Simulation summary

ZnPdRhFe (F-43m, cubic), (110) facet, t_film = 6.3 Å
functional: PBEsol+DMFT
highest long-lived on-site d-electron moment in the paramagnetic (PM) phase: 2.937 μB
largest instantaneous d-shell magnetic moment: 3.054 μB

scheelite WCaO4, substitutional manganese impurity at the calcium site, 25% Mn doping
functional: PBEsol+DMFT
highest long-lived on-site d-electron moment in the paramagnetic (PM) phase: 4.886 μB
largest instantaneous d-shell magnetic moment: 4.898 μB

Ni7V (Fm-3m, cubic), substitutional chromium impurity at the vanadium site, site fraction 1/4
functional: PBEsol+DMFT
highest long-lived on-site d-electron moment in the paramagnetic (PM) phase: 3.698 μB
largest instantaneous d-shell magnetic moment: 3.900 μB

Fe2Ti2Zr2As3 (Amm2, orthorhombic)
functional: PBEsol+DMFT
highest long-lived on-site d-electron moment in the paramagnetic (PM) phase: 0.564 μB
largest instantaneous d-shell magnetic moment: 1.850 μB
quasiparticle mass enhancement: 1.457

AlCoFe7Nb3 (P3m1, trigonal)
functional: PBEsol+DMFT
remark: not the ground state
highest long-lived on-site d-electron moment in the paramagnetic (PM) phase: 0.976 μB
largest instantaneous d-shell magnetic moment: 2.039 μB

BiScSe3 (R3m, rhombohedral), substitutional titanium impurity at the scandium site, 14.3% Ti doping
functional: PBEsol+DMFT
highest long-lived on-site d-electron moment in the paramagnetic (PM) phase: 0.981 μB
largest instantaneous d-shell magnetic moment: 1.536 μB

Mo4W2C5Si (P3m1, trigonal)
functional: PBEsol+DMFT
highest long-lived on-site d-electron moment in the paramagnetic (PM) phase: 0.067 μB
largest instantaneous d-shell magnetic moment: 1.722 μB

CrKS2 (P-3m1, trigonal), (10-10) facet, t_film = 9.3 Å
functional: PBEsol+DMFT
highest long-lived on-site d-electron moment in the paramagnetic (PM) phase: 3.126 μB
largest instantaneous d-shell magnetic moment: 3.338 μB

TiMoAlN (P-3m1)
functional: PBEsol+DMFT
highest long-lived on-site d-electron moment in the paramagnetic (PM) phase: 0.174 μB
largest instantaneous d-shell magnetic moment: 1.774 μB

Cr2SnTe4 (I41/amd, tetragonal), neutral tellurium-on-chromium antisite, 28 atoms/cell
functional: PBEsol+DMFT
highest long-lived on-site d-electron moment in the paramagnetic (PM) phase: 3.781 μB
largest instantaneous d-shell magnetic moment: 3.940 μB

Al2Sr3P4 (C2/c, monoclinic), substitutional titanium impurity at the aluminum site, 12.5% Ti doping
functional: PBEsol+DMFT
highest long-lived on-site d-electron moment in the paramagnetic (PM) phase: 0.860 μB
largest instantaneous d-shell magnetic moment: 1.629 μB

Pd9MnHf2 (P4/mmm, tetragonal)
functional: PBEsol+DMFT
highest long-lived on-site d-electron moment in the paramagnetic (PM) phase: 4.150 μB
largest instantaneous d-shell magnetic moment: 4.221 μB

rhombohedral AlLaO3, substitutional ruthenium impurity at the aluminum site, 25% Ru doping
functional: PBEsol+DMFT
highest long-lived on-site d-electron moment in the paramagnetic (PM) phase: 0.885 μB
largest instantaneous d-shell magnetic moment: 1.361 μB

Fe2STe (P4mm, tetragonal)
functional: PBEsol+DMFT
highest long-lived on-site d-electron moment in the paramagnetic (PM) phase: 0.397 μB
largest instantaneous d-shell magnetic moment: 1.829 μB
quasiparticle mass enhancement: 1.591

Ni8Ti (I4/mmm, tetragonal), (100) facet, t_film = 3.7 Å
functional: PBEsol+DMFT
highest long-lived on-site d-electron moment in the paramagnetic (PM) phase: 0.529 μB
largest instantaneous d-shell magnetic moment: 1.625 μB
quasiparticle mass enhancement: 2.567

Ti2TaHfSe8 (C2/m, monoclinic), free-standing 2D crystal, 1L
functional: PBEsol+DMFT
highest long-lived on-site d-electron moment in the paramagnetic (PM) phase: 0.127 μB
largest instantaneous d-shell magnetic moment: 1.485 μB
quasiparticle mass enhancement: 1.097

CrSi2 (Fddd, orthorhombic)
functional: PBEsol+DMFT
highest long-lived on-site d-electron moment in the paramagnetic (PM) phase: 0.000 μB
largest instantaneous d-shell magnetic moment: 1.823 μB

Al5Ir4Nb (P4/mmm, tetragonal), (110) facet, t_film = 4.2 Å
functional: PBEsol+DMFT
highest long-lived on-site d-electron moment in the paramagnetic (PM) phase: 0.083 μB
largest instantaneous d-shell magnetic moment: 1.762 μB
quasiparticle mass enhancement: 1.023

MnInF3 (Ama2, orthorhombic), (100) facet, t_film = 8.1 Å
functional: PBEsol+DMFT
remark: not the ground state
highest long-lived on-site d-electron moment in the paramagnetic (PM) phase: 4.912 μB
largest instantaneous d-shell magnetic moment: 4.920 μB

PtNi2F8, (001) surface slab, thickness ≈ 8 Å, indices referred to the ordered cell, H substituted for the outermost F
functional: PBEsol+DMFT
highest long-lived on-site d-electron moment in the paramagnetic (PM) phase: 1.938 μB
largest instantaneous d-shell magnetic moment: 1.956 μB

Co2Ir3Ru (P-1, triclinic)
functional: PBEsol+DMFT
remark: not the ground state
highest long-lived on-site d-electron moment in the paramagnetic (PM) phase: 0.501 μB
largest instantaneous d-shell magnetic moment: 1.577 μB
quasiparticle mass enhancement: 1.486

Fe5B2Si (I4/mcm), Al substituting for B, 1 in 8
functional: PBEsol+DMFT
highest long-lived on-site d-electron moment in the paramagnetic (PM) phase: 1.254 μB
largest instantaneous d-shell magnetic moment: 2.075 μB

Ni4Rh (I4/m, tetragonal)
functional: PBEsol+DMFT
highest long-lived on-site d-electron moment in the paramagnetic (PM) phase: 0.275 μB
largest instantaneous d-shell magnetic moment: 1.235 μB
quasiparticle mass enhancement: 1.901

AlPtCoTi (R3m, rhombohedral)
functional: PBEsol+DMFT
highest long-lived on-site d-electron moment in the paramagnetic (PM) phase: 1.156 μB
largest instantaneous d-shell magnetic moment: 1.621 μB